Simulation summary

[PBEsol+DMFT at 600 K, paramagnetic] CaCuO2 (space group P4/mmm), kelvin: 600: long-lived local magnetic moment (DMFT) = 0.2 Bohr magnetons, largest DMFT instantaneous local moment m_inst along the spin quantisation axis = 0.79 Bohr magnetons
[PBEsol+DMFT at 600 K, paramagnetic] infinite-layer SrCuO2 (space group No. 123), kelvin: 600: long-lived local magnetic moment (DMFT) = 0.2 Bohr magnetons, largest DMFT instantaneous local moment m_inst along the spin quantisation axis = 0.75 Bohr magnetons